DFT results

We ran r2SCAN on an In atom (bonded to 5 O and 1 H; to 6 O without the defect; 2.00 Å from the defect) at interstitial H (charge -1; as H on metal; nearest metals In at 2.0 Å, In at 2.0 Å, Zn at 2.4 Å, Zn at 2.9 Å and In at 3.1 Å) in underdense amorphous InGaZnO4 of density 5.53 g/cm³ (remark: not checked against measurements; a learned potential made the glass; usually not the lowest form at this charge; without the cell's charged background, about 0.2 eV higher per unit of positive charge; with the core hole its sign may differ) and found that its initial-state contribution to the In 1s binding energy shift from the average over In atoms in the defect-free film is 0.04 eV and its initial-state contribution to the In 1s binding energy shift, referenced to the same atom with no defect present is -0.33 eV.